Simulation summary

surface-fluorinated β-Ga2O3(010), 11.6 F nm⁻², ligand transfer F* + SiCl(CH3)3 → Cl* + SiF(CH3)3, which hands Cl to a top Ga atom (originally bonded to 3 F and 2 O), 1.37 nm² slab cell
functional: r2SCAN+rVV10
remark: the surface is metastable, as it has a lower form
Bader charge of the reacting Ga at the TS: 1.98 e
Bader charge of the reacting F at the TS: -0.81 e
Bader charge of the reacting Si at the TS: 2.90 e
Bader charge of the reacting Cl at the TS: -0.55 e